DFT results

DFT-PBEsol gives a neutral O vacancy (next to 2 Ru and 1 W) in WRuO4 (P-421m) (24-atom cell, from the pure elements) a defect formation enthalpy ΔHf of 4.2 eV.
DFT (LDA) gives CoPtSi₂(010) (Pmc2₁, #26) (5.9-Å-thick slab) (remark: doubtful: it includes the strain energy of another functional's geometry) a γ_surf of 2.6 J/m2.
DFT-PBEsol gives BiSi₃ (Im-3m, #229) a mean density of states in a window of roughly ±0.4 eV centred on EF of 0.480 states/eV per atom and a ΔH_mix from the Pm-3m end members Si and Bi of 296.2 meV per atom.
DFT (r2SCAN) predicts that sodium nitrite(110) (Imm2, #44) (6.1-Å-thick slab) has an EA of 3.0 eV.
DFT-PBEsol gives NaTlGeF₆ (F-43m, #216) a stiffness matrix element C11 of 60.94 GPa and a stiffness matrix element C12 of 23.58 GPa.
DFT-PBE gives MoGe(001) (P2₁3, #198) (7.5-Å-thick slab) a mean density of states in a window of roughly ±0.2 eV centred on EF of 0.688 states/eV per atom.
As measured, Mg0.5Zn0.5O (alloy) has a band gap of 4.5 eV (film). HSE06@PBE gives a neutral O monovacancy (V_O) in ordered Mg₀.₅Zn₀.₅O (R-3m, #166) (supercell size: 28 atoms) a computed largest gap near EF of 3.579 eV and a computed occupied-unoccupied gap of 3.579 eV.
As measured, MgO (Fm-3m) has an ionisation energy of 6.7 eV (MIES). vdW-DF-C09 predicts that wurtzite magnesia(11-20) (P6₃mc, #186) (8.3-Å-thick slab) has an IP of 5.4 eV.